Relaxed structures from a DFT study of the aqueous oxidation of the Si-Si bond of SiH(OH)-Si on an edge of a ten-atom cage cut from silicon and capped with H, as on a (100) face (a cluster model of silicon) by H2O2 with NH3; 3 further explicit waters, its parts already together, multistep oxidation

They can include metastable forms and fragments. Learned potentials proposed many of the starting structures.

The reactants' complex (27 H, 1 N, 6 O and 10 Si atoms, singlet), relaxed in B3LYP-D4 in a continuum of water:
44
pbc="F F F"
O -1.601 -0.468 0.83
Si -1.445 0.485 -0.472
Si -0.837 -0.724 -2.406
Si 1.222 -1.799 -2.076
Si 2.877 -0.21 -1.576
Si 3.098 1.225 -3.421
Si 1.057 2.307 -3.838
Si -0.609 0.707 -4.254
Si 0.458 3.554 -1.943
Si 0.209 2.125 -0.097
Si 2.261 1.059 0.302
O -3.234 -2.452 1.209
O -2.56 -3.194 2.25
N 0.209 -2.125 1.943
O 0.757 -0.369 4.163
O -3.085 -1.573 4.341
O -1.676 0.492 3.256
H -0.416 -2.898 2.206
H -2.717 1.207 -0.807
H -1.869 -1.758 -2.727
H 1.118 -2.781 -0.959
H 1.625 -2.558 -3.294
H 4.179 -0.896 -1.323
H 4.158 2.238 -3.154
H 3.513 0.444 -4.621
H 1.2 3.21 -5.018
H -0.256 -0.075 -5.473
H -1.899 1.401 -4.53
H 1.501 4.583 -1.671
H -0.82 4.275 -2.206
H -0.141 2.945 1.103
H 2.154 0.172 1.495
H 3.333 2.055 0.588
H -2.601 -1.678 1.021
H -2.776 -2.667 3.07
H 0.552 -1.635 2.794
H 0.996 -2.476 1.391
H -0.386 -1.441 1.387
H -0.082 0.081 3.897
H 1.464 0.225 3.866
H -2.647 -1.839 5.163
H -2.594 -0.769 4.033
H -2.017 1.398 3.271
H -1.676 0.198 2.288

The products' complex (27 H, 1 N, 6 O and 10 Si atoms, singlet), relaxed in B3LYP-D4 in a continuum of water:
44
pbc="F F F"
O -0.109 -1.941 0.505
Si -0.385 -1.382 -0.971
Si 1.452 -0.094 -1.703
Si 1.114 0.919 -3.794
Si -0.43 2.686 -3.721
Si 0.275 4.264 -2.132
Si 0.393 3.256 -0.016
Si 1.984 1.532 -0.096
Si -1.75 2.492 0.558
Si -2.602 0.963 -1.016
Si -2.585 1.949 -3.15
O -1.743 -0.44 -1.053
O 2.365 -2.467 1.356
N -0.29 -0.584 2.809
O 1.199 -4.356 3.022
O -1.114 -4.166 1.505
O 0.356 -2.485 4.816
H 2.895 -2.791 0.613
H -0.642 -2.489 -1.941
H 2.639 -0.993 -1.832
H 2.404 1.463 -4.308
H 0.648 -0.103 -4.775
H -0.479 3.331 -5.067
H -0.677 5.41 -2.099
H 1.614 4.798 -2.511
H 0.828 4.269 0.992
H 2.094 0.897 1.248
H 3.306 2.151 -0.402
H -1.747 1.901 1.926
H -2.675 3.662 0.574
H -4.003 0.622 -0.637
H -3.508 3.12 -3.144
H -3.081 0.98 -4.168
H -1.201 -4.816 0.792
H 1.468 -2.257 0.966
H -0.05 -1.244 3.584
H 0.375 0.196 2.808
H -1.231 -0.208 2.957
H 0.355 -4.427 2.513
H 1.746 -3.763 2.455
H -0.773 -3.331 1.062
H -0.244 -1.091 1.866
H 1.102 -2.225 5.377
H 0.709 -3.209 4.233

An intermediate (27 H, 1 N, 6 O and 10 Si atoms, singlet), relaxed in B3LYP-D4 in a continuum of water:
44
pbc="F F F"
O 0.727 -2.622 -0.727
Si 0.513 -0.91 -0.848
Si 2.346 0.536 -1.228
Si 1.977 1.625 -3.274
Si -0.034 2.833 -3.187
Si 0.185 4.47 -1.518
Si 0.559 3.441 0.56
Si 2.545 2.193 0.421
Si -1.304 2.095 1.047
Si -1.461 0.397 -0.564
Si -1.854 1.462 -2.62
O 0.634 -0.819 0.983
O 1.881 -1.351 1.542
N -1.142 -1.408 3.008
O 0.907 -3.573 2.869
O -0.791 -4.197 0.819
O -3.078 -2.884 1.555
H 0.731 -3.029 -1.606
H 0.196 -1.069 -2.364
H 3.656 -0.18 -1.337
H 3.075 2.583 -3.599
H 1.921 0.643 -4.395
H -0.291 3.502 -4.498
H -1.049 5.306 -1.457
H 1.319 5.382 -1.847
H 0.702 4.503 1.602
H 2.85 1.601 1.754
H 3.655 3.145 0.116
H -1.173 1.541 2.424
H -2.513 2.972 1.057
H -2.666 -0.44 -0.262
H -3.074 2.321 -2.558
H -2.089 0.464 -3.703
H -0.826 -5.073 0.406
H 1.583 -2.194 1.968
H -1.972 -1.87 2.573
H -0.494 -1.098 2.237
H -0.641 -2.094 3.584
H 0.31 -3.973 2.191
H 1.555 -4.26 3.085
H -0.254 -3.626 0.202
H -1.431 -0.61 3.581
H -3.366 -2.321 0.82
H -2.327 -3.414 1.191
